Simulation summary

ScCu2InO4 (space group C2/m), Ni substituting for Cu (site 2 of 3), 1 in 8 / r2SCAN+rVV10 / total magnetic moment per cell 1 Bohr magnetons / highest spin moment of any atom 0.963 Bohr magnetons